Computed values

When substitutional platinum on the germanium site in zinc blende Ge₀.₅Si₀.₅ is calculated with r2SCAN, the minimum Pt–Si interatomic distance in charge state +1 is 2.35 Å, the platinum displacement from the lattice site in the +1 charge state is 0.05 Å, the minimum Pt–Si interatomic distance in charge state 0 is 2.31 Å, the platinum displacement from the lattice site in the 0 charge state is 0.18 Å, the minimum Pt–Si interatomic distance in charge state -1 is 2.30 Å and the platinum displacement from the lattice site in the -1 charge state is 0.17 Å.